First-principles data

Ni3Cu2Ga (Cmmm), (100) surface, 7.3 Å film
functional: DFT (LDA)
computed band gap: 0.0 eV

CsRbO<sub>2</sub>Cl (Cm)
functional: r2SCAN+D3(BJ)
computed band gap: 0.0 eV

Ti-Nb-Mo compound TiNb<sub>2</sub>Mo<sub>3</sub> (P4/mmm), (110) face, 9.0 Å slab
functional: DFT (r2SCAN)
computed band gap: 0.0 eV

Hf2TaMoSi2 (Pmc21), (110) surface, 9.7 Å film
functional: HISS
computed band gap: 0.0 eV

(11-20)-oriented Cd<sub>2</sub>SnS<sub>2</sub>Se surface (P3m1), 7.9 Å slab
functional: SOGGA
computed band gap: 0.7 eV

Yb-Au compound YbAu<sub>3</sub> (Pmmn), (001) face, 15.6 Å slab
functional: hybrid DFT (HSE06)
computed band gap: 0.0 eV

Nb-Ta-Al compound Nb<sub>2</sub>Ta<sub>3</sub>Al (R-3m)
functional: WC
computed band gap: 0.0 eV

Sc-Pd-Au compound Sc<sub>2</sub>PdAu (P4/mmm)
functional: hybrid DFT (HSE06)
computed band gap: 0.0 eV

NaC (Immm), (010) surface, 16.2 Å film
functional: hybrid DFT (HSE06)
computed band gap: 4.4 eV

Cs2PtF6 (P-3m1)
functional: HSEsol
computed band gap: 4.9 eV

Cr2Mn (P-3m1)
functional: hybrid DFT (HSE06)
computed band gap: 0.0 eV

Ag-Cu-In-Bi compound AgCuIn<sub>2</sub>Bi<sub>2</sub> (F222), (110) face, 9.7 Å slab
functional: HSEsol
computed band gap: 0.0 eV

Ba<sub>2</sub>Pt<sub>6</sub>GaAs (barium platinum gallium arsenide) (R-3m), (11-20) face, 6.7 Å slab
functional: hybrid DFT (HSE06)
computed band gap: 0.0 eV

Sb<sub>2</sub>AsSe<sub>2</sub> (C2/m)
functional: HSE06+D3(BJ)
computed band gap: 0.3 eV

TiCoNiZn (F-43m), (110) surface, 4.1 Å film
functional: HISS
computed band gap: 0.0 eV

Ru-Ir compound RuIr<sub>3</sub> (P6<sub>3</sub>/mmc)
functional: DFT (r2SCAN)
computed band gap: 0.0 eV